DFT results

[ωB97X-D3(BJ)] gaseous GaMe2(nBu)⁻, doublet, anion of: butyldimethylgallium (remark: the ion is at best metastable): shortest Ga-C distance (center to ligand) = 2.036 Å, longest Ga-C distance (center to ligand) = 2.041 Å, smallest C-Ga-C angle = 109 degrees, largest C-Ga-C angle = 110 degrees
[ωB97X-D3(BJ)] gaseous GaMe2(CF3), name: dimethyl(trifluoromethyl)gallium: shortest Ga-C distance (center to ligand) = 1.953 Å, longest Ga-C distance (center to ligand) = 2.040 Å, smallest C-Ga-C angle = 115 degrees, largest C-Ga-C angle = 131 degrees
[PBE0-D3(BJ)] gaseous GaEt3(OH2): shortest Ga-C distance (centre to ligand) = 1.976 Å, longest Ga-C distance (centre to ligand) = 1.989 Å, Ga-O distance (centre to ligand) = 2.265 Å, intrinsic atomic orbital charge on the central Ga = 0.83 e, Bader charge on the central Ga = 1.35 e